AlAgRuTa (space group F-43m) / MACE-MPA-0 (machine-learned potential) / formation energy from the elements -0.1 eV atom⁻¹
Ti3Au2In (space group P4/mmm), at 16 GPa / HSE06 (remark: doubtful) / net magnetic moment μ 0.4 Bohr magnetons per atom
AuCuS (space group Cmcm), on the lattice of AgCuS / PBEsol / DOS within ~0.2 eV of E_F 0.071 states/eV per atom
Pt3O8 (space group R-3) / MACE-MPA-0 (machine-learned potential) / bulk modulus B_0 94 GPa